## ZrTiSi2 (zirconium titanium silicide) (Pmn2_1, orthorhombic)
r2SCAN results
density of states within about 0.2 eV of the Fermi level: 0.276 states/eV per atom